Computed values

am-InGaZnO₄, Zn atom (bonded to 4 O; 2.46 Å from the defect) at interstitial H (charge -1; as H on metal; nearest metals Zn at 1.7 Å, Zn at 1.8 Å, In at 2.2 Å, Zn at 2.5 Å and In at 3.2 Å); DFT-r2SCAN (remark: such values missed their lab check; a learned potential made the glass; usually not the lowest form at this charge); zinc-67 quadrupolar coupling C_Q -12.3 MHz; asymmetry parameter of the nuclear quadrupole interaction 0.68